- InGaZnO4 quenched into the amorphous state at 3 K ps⁻¹, O atom (bonded to 2 In and 1 Ga; 2.53 Å from the defect) at interstitial H (charge -1; as a hydroxyl; nearest metals Ga at 2.3 Å, Ga at 2.5 Å, In at 2.7 Å, In at 2.9 Å and Ga at 2.9 Å): LAK on r2SCAN geometries (remark: such values missed their lab check; a learned potential made the glass; it may ionize in a larger cell; metals trap two of the electrons, and in HSE06 such forms are almost never as stable as charge +1; includes a lasting rearrangement of the glass) ¹⁷O quadrupolar coupling constant C_Q 4.72 MHz